Simulation summary

Calculations on Ca$_{2}$Au$_{15}$Sb$_{2}$ (R$\bar{3}$m) with DFT (r2SCAN) yield a L* (CIELAB colour) of 82, a CIELAB a* (+ red, − green) of 2, a CIELAB b* of 7 and a C* of 7.